DFT results

compound	space group	functional	Debye temperature derived from elastic moduli [K]
tetragonal CuPd₂	No. 139	PBEsol	325.1